MACE-MPA-0 (machine-learned potential) run on NbTaK₂O₆ [R3̄m], (2,2) superlattice finished: volume per atom = 13.2 Å³ per atom